Calculated properties

[GGA-PBEsol] vanadium disulfide [P63/mmc, #194]: net magnetization = 0.17 Bohr magnetons per atom